{"formula": "Be1 P2", "sg": "#15", "case": "Rh at the P position (site 1 of 5), 1/16 substitution", "xc": "DFT (LDA)", "remark": "doubtful: it includes the strain energy of another functional's geometry", "substitution energy [eV]": 1.41}